{"formula": "amorphous TiO₂ surface with an OH density of 4.1 nm⁻²", "case": "reaction MoCl5 → MoCl4* + Cl* at a full inhibitor layer of acetic acid (bound by AcOH + OH* → C2H3O2* + H2O; 4.1 per nm²), in-plane cell area 1.46 nm²", "xc": "rev-vdW-DF2//r²SCAN+rVV10", "remark": "not checked against measurements; one patch of a glass that a learned potential made", "saddle-point energy relative to the isolated reactants [eV]": -0.31, "activation energy from the adsorbed state [eV]": 0.62, "ΔETS = ETS(with inhibitor) − ETS(without inhibitor), best site on each surface [eV]": 0.80, "final-state energy with products adsorbed, relative to reactants at infinite separation [eV]": -0.51}
{"formula": "reaction Ni(CH2CHCH)* → Ni* + CH2CHCH* on Ni-terminated δ-Ni2Si(100) (axes b < a < c)", "xc": "r²SCAN+rVV10//rev-vdW-DF2", "remark": "the same calculation in rev-vdW-DF2 missed its lab check; the saddle has no imaginary mode on a rigid slab", "forward barrier Ea,fwd, referenced to the adsorbed reactant [eV]": 0.54}